Calculated properties

At the DFT (PBE) level, wurtzite AlP (P63mc) (remark: without LO-TO splitting) shows a highest Γ-point phonon frequency of 426 cm-1.
At the DFT (PBEsol) level, SnS2 (Fd-3m, no. 227) (+0.5% (001) biaxial strain) shows a volume per atom of 24.1 A^3/atom.